DFT results

Compound & Symmetry & Method & Remark & Reciprocal of the direction-averaged inverse hole effective mass [m₀] \\
\hline
Cs2TeSOF4 & Cm & DFT-PBEsol & doubtful & 3.281 \\